First-principles data

| Formula | Space group | Case | Functional | Lattice constant a [Å] | Cell length c [Å] | Doped-site bond distance d_avg, averaged over the 3 nearest neighbours [Å] | Relative change in volume per atom [%] |
|---|---|---|---|---|---|---|---|
| SnSi3CGe3 | R3m | Ga substituting for Sn, 1 in 4 | r2SCAN | 3.801 | 37.69 | 2.218 | -1.429 |